Calculated properties

Within PBE+U, EuAu5Si3 [Cmcm] is found to have a unit cell dimension a of 4.099 Å, a unit cell dimension b of 13.06 Å and a c-axis lattice parameter of 13.56 Å.
Within PET-OMAD-S (machine-learned potential), CaBSiN [P4/nmm, #129] is found to have an average volume per atom of 12.5 A^3/atom.
Within SevenNet-0+D3(BJ) (machine-learned potential), GaInSc2O6 [Cm, #8] (+2.4% isotropic strain within the (001) plane) is found to have an E_strain of 8.012 meV/atom and an average of the two in-plane principal stresses (tension taken as positive) of 4.425 GPa.
Within DFT-PBEsol, Al2GaScN4 [Cm, #8] (-1.5% [010] uniaxial strain) is found to have a longest Sc–neighbour distance in the first coordination sphere of 2.084 Å and a mean strain normal to the load axis of 0.412 %.
Within GW (G₀W₀@PBE), beta-sodium disulfide [P6_3/mmc, #194] is found to have a theoretical bandgap of 2.87 eV.
AlScN2 [Pna2_1, #33] was studied in optB86b-vdW (remark: doubtful: it includes the strain energy of another functional's geometry), where its E_f equals -1.69 eV atom⁻¹.
Within DFT-PBEsol, Na2GeO2 [C2/c, #15] is found to have a directionally averaged hole effective mass (harmonic mean) of 3.479 m_0.
Within r2SCAN+rVV10, Mo2WNbSe8 [P3m1, #156] (-3% isotropic strain within the (0001) plane) is found to have a mean density of states in a window of roughly ±0.4 eV centred on EF of 0.237 states/eV per atom.